According to PET-OMAD-S (machine-learned potential), L12 Cu3Pd [Pm-3m] has a lowest optical phonon at the zone centre (negative if imaginary) of 147.3 cm⁻¹. According to rev-vdW-DF2, MgCu3O4 [P4mm] has a volume of 12.3 Å³ per atom. At the DFT-PBE level, BaCrSb2 [I4/mmm] (-1.2% uniaxial strain along [100]) shows a theoretical band gap of 0.00 eV. At the DFT-PBEsol level, willemite-II Si3N4 [I-43d] (+1% uniaxial strain along [111]) shows an energy relative to the unstrained cell of 1.471 meV/atom and a uniaxial stress, positive in tension of 4.868 GPa. At the DFT-HSE06 level, MoVO5 [P4/n] (+2.4% isotropic strain within the (001) plane) shows a net magnetic moment of 0.14 μB per atom. At the DFT (LDA) level, In3PAsSb [P3m1] (remark: without LO-TO splitting) shows a highest zone-center phonon frequency of 309 cm⁻¹. At the DFT-r2SCAN level, Be6CdCaS8 [P-42m] shows a volume of 17.6 Å³ per atom. According to DFT (LDA), Zr3HfO8 [Pmm2] has a density of 7.471 g/cm³, a mean distance to the nearest neighbour of 2.067 Å, a lattice constant a of 3.554 Å, a lattice constant b of 7.107 Å, a lattice constant c of 5.105 Å and a mean distance from the Hf site to its 4 nearest neighbours of 2.058 Å. According to DFT-PBEsol, Fe2AsBr [R-3m] (lattice fixed to that of Fe2PBr) has a net magnetic moment of 0.51 μB per atom. At the SevenNet-0 (machine-learned potential) level, Al2BiLaO6 [P4/mmm] shows a bulk modulus of 198 GPa. According to revPBE, a sheet of SnHfSeS3 (in-plane uniaxial ε = -0.8%, ⊥ shortest lattice translation) (remark: doubtful: the gap is so narrow that the bands may be inverted) has a mean electron effective mass of 0.33 electron masses. According to DFT (LDA), NbHfN2 [P-6m2] has a formation energy of -1.67 eV per atom.